Task: estimate the RPBE//r2SCAN+rVV10 result for the reaction Si-H* + SiMe3(NMe2) → Si-SiMe3* + HNMe2 (ligand exchange on a hydrogen-ended surface) on H-terminated Si(110) with one H per top-layer Si atom (surface cell area 1.25 nm²) (remark: not checked against measurements).
Answer: activation barrier (from the adsorbed state) 2.04 eV, transition-state energy (relative to the separated reactants) 2.28 eV, reverse barrier (from the adsorbed products) 1.39 eV and overall barrier (largest rise from any state to a later one, desorption included) 2.28 eV